Calculated properties

According to r²SCAN, an O atom (bonded to 1 In, 1 Ga and 1 Zn; to 1 Ga and 2 Zn without the defect; 2.86 Å from the defect) at interstitial H (charge -1; as H on metal; nearest metals Zn at 1.7 Å, Ga at 1.8 Å, Ga at 3.0 Å, Zn at 3.3 Å and Ga at 3.3 Å) in a-InGaZnO4 (cooling rate 3 K/ps) (remark: such values missed their lab check; a learned potential made the glass; usually not the lowest form at this charge; includes a lasting rearrangement of the glass; the sign means little, as η is near 1) has an electric quadrupole coupling constant C_Q of the O-17 nucleus of 2.73 MHz and a η (EFG) of 0.98.